DFT results

## Sr2GdOsO6 (space group C2/m, #12)
r²SCAN results
OH adsorption free energy: -0.38 eV
OER overpotential: 1.39 V
ΔG_O* − ΔG_OH*: 0.70 eV
absolute difference between 1.6 eV and the free energy change of the OH-to-O step: 0.90 eV

## SrNi2Si2N (101) surface (space group I4/mmm, #139)
r²SCAN results
remark: on (101), with the saddle 0.40 eV below the gas
activation barrier Ea for dissociative adsorption of H2O(g) calculated with the r2SCAN functional: 0.00 eV

## Hf3Zr6N (061) surface (space group Cmc21, #36), slab: large
the study of adsorption in BEEF-vdW (on RPBE's structures) results
BEEF-vdW ensemble uncertainty in the F adsorption energy: 0.30 eV

## orthorhombic barium metasilicate, H_i center
r²SCAN results
single-atom hydrogen binding energy in the host: -2.34 eV
V(host + one H atom) − V(host): 4.0 Å3
total magnetic moment of the cell with one extra H atom relative to the pristine cell: 1 μB

## WTe3O12 (space group P-1, #2)
r2SCAN+rVV10 results
total magnetic moment per atom: 0.00 μ_B/atom

## Rh5CdGa4 (space group P4/mmm), (105) surface
r²SCAN results
WF: 4.77 eV

## 1T-ZrSe2 (space group P-3m1)
r2SCAN+D4 results
modulus of rigidity (G): 21 GPa
E-modulus: 52 GPa

## strontium metatantalate (SrTa2O6) (space group Pbam, #55)
HSE06 results
calculated smallest direct band-gap energy Eg,dir: 5.20 eV
experiment: SrTa2O6 (orthorhombic, Pnma): band gap = 4.4 eV

## InSb3Se6 (space group P21/m, #11)
r2SCAN+rVV10 results
ΔE for the lowest-energy site swap of two unlike atoms: 0.68 eV

## TiMoAl6 (space group P4/mmm, #123)
r²SCAN results
elongation of the Wulff shape: 1.1
flatness of the Wulff polyhedron: 1
Wulff-averaged surface energy: 1.684 J/m2
energy of formation of a 5 nm nanocrystal: -0.192 eV atom⁻¹
particle sphericity from the Wulff construction: 0.93

## inverse Heusler Mn2CoSi (100) surface (space group F-43m, #216)
r²SCAN results
E_surf: 2.02 J/m2

## Y4P3Se (space group I4/mmm)
r²SCAN results
formation energy per atom: -1.98 eV atom⁻¹